Computed values

compound & space group & functional & transverse sound velocity vt of the polycrystalline aggregate [km/s] & Debye characteristic temperature from elastic data [K] \\
\hline
Ca2CrMoO8 & I-4m2 & MACE-MPA-0 (machine-learned potential) & 2.719 & 369.2 \\
Ti4Co4Sb3As & P-43m & MACE-MPA-0+D3(BJ) (machine-learned potential) & 3.329 & 440.1 \\
Sr4Li4AlSn3 & P3m1 & SevenNet-l3i5 (machine-learned potential) & 1.952 & 211.2 \\
Si7C & P-43m & MEAM (force field) & 5.174 & 657.3 \\
SrBaPbF6 & P3m1 & DFT-PBEsol & 2.151 & 276.9 \\
Y3LuO6 & R3 & DFT-PBEsol & 3.235 & 446.2 \\
Sn9Pb3O16 & C222 & MACE-MPA-0 (machine-learned potential) & 1.544 & 195.9 \\
TaNbV4N6 & Amm2 & PET-OMAD-S (machine-learned potential) & 4.681 & 742.0 \\
ordered Sn0.5Si0.5C & I-42d & DFT-PBE & 4.835 & 673.7 \\
Zn2Al3CrS8 & R-3m & PET-OMat-S (machine-learned potential) & 3.511 & 443.2 \\
Cd3ZnHgSeTe4 & C222 & SevenNet-0 (machine-learned potential) & 1.350 & 140.2 \\
Zr4MnAl7 & Amm2 & MACE-MPA-0 (machine-learned potential) & 3.821 & 486.9 \\
Ag9Ga2Sn & P-3m1 & PET-MAD-S 1.6 (machine-learned potential) & 1.329 & 171.6 \\
Li6AsPO8 & Pm & MACE-MPA-0+D3(BJ) (machine-learned potential) & 3.823 & 585.2 \\
HfZrVTiO8 & Pm & MACE-MPA-0 (machine-learned potential) & 2.292 & 288.4 \\
GePb2SiC3Sn & Pmm2 & MACE-MPA-0 (machine-learned potential) & 2.138 & 269.1 \\
ZrGeSi4N8 & F-43m & PET-OMAD-S (machine-learned potential) & 4.917 & 773.9 \\
ordered Hf0.5Zr0.5N & P4/mmm & DFT-PBEsol & 3.968 & 580.0 \\
In4PN3 & P-43m & DFT-r2SCAN & 2.688 & 343.3 \\
Na2H6SeSO10 & P1 & MACE-MPA-0 (machine-learned potential) & 2.207 & 320.3 \\
MgSc3Ag4 & Im-3m & DFT-PBE & 2.140 & 263.5 \\
Sc3InAlGaN6 & Cm & DFT-r2SCAN & 4.863 & 727.7 \\
Ta3Nb4W & Pmmm & PET-OMat-S (machine-learned potential) & 1.386 & 179.3 \\
TaW2Mo & Cmm2 & DFT-PBEsol & 2.771 & 365.7 \\
Sr4H4BrCl3 & I4mm & DFT-PBE & 2.384 & 287.9 \\
Ti2TaNiPd2Ge3 & Amm2 & PET-OMat-S (machine-learned potential) & 2.502 & 336.8 \\
Zn3CdTeSe2S & Cm & Stillinger-Weber (force field) & 2.464 & 281.5 \\
ZrTa3C4 & Pm-3m & r2SCAN+D3(BJ)-ATM & 4.332 & 632.1 \\
ordered Ba0.25Sr0.75F2 & Pm-3m & DFT (LDA) & 2.750 & 363.3 \\
Ca2AgZn & Amm2 & DFT-PBEsol & 1.977 & 223.0 \\
YScGa2O6 & R3 & DFT-PBEsol & 3.656 & 544.8 \\
ordered Hf0.25Zr0.75N & Pm-3m & DFT-PBE & 4.146 & 598.4 \\